Computed values

crystal & space group & system & functional & remark & result \\
\hline
C1 N1 Ti2 & I4$_{1}$/amd, #141 & H at a vacancy trap on the C sublattice, H coordinated to 6 Ti, one N atom shifted from its own site onto the C sublattice, vacancy formation energy included, H referenced to H$_{2}$ gas and removed C to elemental C & PBEsol on rescaled r2SCAN geometries & not checked against measurements & solution energy E$_{sol}$ excluding zero-point energy 0.19 eV; energy of dissolution (r2SCAN ZPVE included) 0.21 eV \\
W2C & P-31m & Ni on C's site, the lowest of the inequivalent sites, rich limits set by the pure elements or spontaneous vacancies, ignoring other compounds & PBEsol on r2SCAN geometries & not checked against measurements & defect formation energy of dissolved Ni, W-rich chemical potentials, bulk Ni reference 3.50 eV; defect formation energy of dissolved Ni, C-rich chemical potentials, bulk Ni reference 3.70 eV \\